r2SCAN+rVV10 run on Y3Pd2Au3 in P-62m finished: density = 10.62 g/cm³, energy above competing phases = 24 meV/atom, cohesive energy = 5.07 eV/atom, states at Fermi level = 0.62 per eV per atom
r2SCAN+rVV10 run on ZnK2Te2 in Ibam finished: density = 3.81 g/cm³, energy above competing phases = -51 meV/atom, cohesive energy = 2.74 eV/atom
DFT (r2SCAN) run on AlNb5 in Cmmm finished: density = 7.71 g/cm³, energy above competing phases = 43 meV/atom, cohesive energy = 6.09 eV/atom, states at Fermi level = 0.84 per eV per atom
r2SCAN+rVV10 run on Sn2TlSe3 in Immm finished: density = 6.99 g/cm³, energy above competing phases = 49 meV/atom, cohesive energy = 3.33 eV/atom, states at Fermi level = 0.39 per eV per atom
DFT (r2SCAN) run on Ru4Sc11 in Fm-3m finished: density = 5.03 g/cm³, energy above competing phases = -6 meV/atom, cohesive energy = 5.04 eV/atom, states at Fermi level = 0.45 per eV per atom
r2SCAN+rVV10 run on AuCu5 in Cmmm finished: density = 11.54 g/cm³, energy above competing phases = 8 meV/atom, cohesive energy = 4.08 eV/atom, states at Fermi level = 0.29 per eV per atom
DFT-PBEsol run on rock-salt ScBi in Fm-3m finished: density = 8.05 g/cm³, states at Fermi level = 0.20 per eV per atom
r2SCAN+rVV10 run on NbBO4 in I41/amd finished: density = 5.25 g/cm³, energy above competing phases = -68 meV/atom, cohesive energy = 6.90 eV/atom [experiment: density = 5.27 g/cm³ (zircon type, X-ray density)]
r2SCAN+rVV10 run on US2O9 in P-1 finished: density = 4.49 g/cm³, energy above competing phases = -22 meV/atom, cohesive energy = 5.15 eV/atom
r2SCAN+rVV10 run on ZrCu2Tl2S4 in C2/m finished: density = 6.76 g/cm³, energy above competing phases = 8 meV/atom, cohesive energy = 4.36 eV/atom
DFT (r2SCAN) run on Na4GeO4 in P-1 finished: density = 3.14 g/cm³, energy above competing phases = -123 meV/atom, cohesive energy = 4.05 eV/atom
DFT (r2SCAN) run on Au2CuLa2 in Immm finished: density = 9.99 g/cm³, energy above competing phases = 113 meV/atom, cohesive energy = 4.33 eV/atom, states at Fermi level = 0.75 per eV per atom
DFT (r2SCAN) run on cubic GeTe finished: density = 6.19 g/cm³, cohesive energy = 3.07 eV/atom [experiment: density = 6.14 g/cm³ (halite); GeTe (R3m): cohesive energy = 589 kJ/mol, or 3.05 eV per atom (heats of formation)]
DFT-PBEsol run on NiAs-type TiS finished: density = 4.65 g/cm³, energy above competing phases = 50 meV/atom, states at Fermi level = 0.64 per eV per atom [experiment: density = 4.57 g/cm³ (x-ray)]
DFT (r2SCAN) run on beta-Co, no spin finished: density = 9.85 g/cm³, cohesive energy = 4.23 eV/atom, states at Fermi level = 1.856 per eV per atom [experiment: Co (fcc, Fm-3m): density = 8.8 g/cm³ (298 K), cohesive energy = 440 kJ/mol (heat of atomization at 298 K)]
r2SCAN+rVV10 run on Zn2VO4 in Imma finished: density = 5.58 g/cm³, energy above competing phases = 19 meV/atom, cohesive energy = 4.90 eV/atom [experiment: Zn2VO4 (Fd-3m): density = 5200 kg/m³]